compound & case & theory & remark & (+1/0) charge transition level above the VBM of amorphous In$_{2}$O$_{3}$ [eV] \\
\hline
Cu-on-In substitutional defect near the amorphous HfO$_{2}$/amorphous In$_{2}$O$_{3}$ heterointerface & 3.2 Å into the amorphous In2O3 from interface 1 & HISS & one site in one model; a metastable level in HSE06; the glass itself may hold the carrier; includes a wider rearrangement of the stack; involves a charge at which the stack's own anions bond to each other & 2.47 \\